First-principles data

At the LDA level, perovskite BaTiO3 with 1 Sr for Ba and 1 Zr for Ti in 8 formula units (one quasi-random cell, stress-free, space group R3m, pseudocubic axes a ≤ b ≤ c, single domain at 0 K and fixed strain) (remark: the same calculation in r2SCAN+rVV10 missed its lab check; the field probably drives it into or near another form; the cell is polar, so this may be a frozen ferroelectric's response) shows a permittivity between fields of ±1 MV/cm (along c) of 118, a polarization induced by 1 MV/cm (along c, in the stiffer sense) of 4.42 μC/cm², an energy density stored at 1 MV/cm (along c, in the stiffer sense) of 2.09 J/cm³, a polarization induced by 1 MV/cm (along c, in the softer sense) of 16.25 μC/cm² and an energy density stored at 1 MV/cm (along c, in the softer sense) of 9.92 J/cm³. At the r2SCAN+rVV10 with PBEsol's Born charges and ε∞ level, an anatase cell of 16 TiO₂ units with 4 of its Ti sites occupied by V and 1 left vacant (lowest arrangement found, stress-free, space group C2, the ideal anatase cell's axes a ≤ b, single domain at 0 K and fixed strain) (remark: this method missed its lab check; the cell is polar, so this may be a frozen ferroelectric's response) shows a permittivity between fields of ±1 MV/cm (along b) of 76.1, a polarization induced by 1 MV/cm (along b, in the stiffer sense) of 5.68 μC/cm², an energy density stored at 1 MV/cm (along b, in the stiffer sense) of 2.58 J/cm³, a polarization induced by 1 MV/cm (along b, in the softer sense) of 7.63 μC/cm² and an energy density stored at 1 MV/cm (along b, in the softer sense) of 3.02 J/cm³. At the r2SCAN+rVV10 with PBEsol's Born charges and ε∞ level, a perovskite (BaZrO₃)_8 cell with Ga occupying 1 and Nb occupying 1 of the Zr positions (lowest arrangement found, stress-free, space group C2/m, pseudocubic axes a ≤ b ≤ c, single domain at 0 K and fixed strain) (remark: not checked against measurements; its symmetry isn't settled) shows a permittivity between fields of ±1 MV/cm (along c) of 78.2, a polarization induced by 1 MV/cm (along c) of 6.84 μC/cm² and an energy density stored at 1 MV/cm (along c) of 2.25 J/cm³. At the GGA-PBEsol level, Ga-doped, O-deficient anatase TiO₂ (2 Ga_Ti + 1 V_O in 24 f.u.) (lowest arrangement found, stress-free, space group P2/m, the ideal anatase cell's axes a ≤ b, single domain at 0 K and fixed strain) (remark: the same calculation in r2SCAN+rVV10 missed its lab check; its symmetry isn't settled) shows a permittivity between fields of ±1 MV/cm (along b) of 58.1, a polarization induced by 1 MV/cm (along b) of 5.05 μC/cm² and an energy density stored at 1 MV/cm (along b) of 2.51 J/cm³. At the LDA level, a (100)-oriented anatase TiO₂/SiO₂ superlattice (2 and 1 cation planes in turn, stress-free, space group P1, the ideal anatase cell's axes, single domain at 0 K and fixed strain) (remark: the same calculation in r2SCAN+rVV10 missed its lab check) shows a permittivity between fields of ±1 MV/cm (normal to the layers) of 26.0, a polarization induced by 1 MV/cm (normal to the layers) of 2.22 μC/cm² and an energy density stored at 1 MV/cm (normal to the layers) of 1.10 J/cm³. According to r2SCAN+rVV10 with PBEsol's Born charges and ε∞, a superlattice of alternating rutile TiO₂ and GeO₂ layers in the (101) orientation (2 and 2 cation planes in turn, stress-free, space group P21/c, the ideal rutile cell's axes, single domain at 0 K and fixed strain) (remark: this method missed its lab check; undoped rutile TiO2 comes out much too soft) has a permittivity between fields of ±1 MV/cm (normal to the layers) of 23.5, a polarization induced by 1 MV/cm (normal to the layers) of 1.99 μC/cm² and an energy density stored at 1 MV/cm (normal to the layers) of 0.99 J/cm³. According to r2SCAN+rVV10 with PBEsol's Born charges and ε∞, perovskite SrZrO₃ with 4 Zr replaced by Sn in a supercell of 8 formula units (one quasi-random cell, stress-free, space group P-1, pseudocubic axes a ≤ b ≤ c, single domain at 0 K and fixed strain) (remark: not checked against measurements) has a permittivity between fields of ±1 MV/cm (along a) of 23.0, a polarization induced by 1 MV/cm (along a) of 1.94 μC/cm² and an energy density stored at 1 MV/cm (along a) of 0.96 J/cm³.